Simulation summary

r2SCAN predicts that the La-Fe-Ga compound La$_{3}$Fe$_{7}$Ga$_{2}$ (space group R$\bar{3}$m, No. 166) has a resistivity times mean free path along worst axis of 42.6 ×10⁻¹⁶ Ω m².
r2SCAN gives Nd$_{2}$Fe$_{2}$O$_{3}$Se$_{2}$ (space group I4/mmm, No. 139) a mean spins with what they induce (Fe) of 4 μB.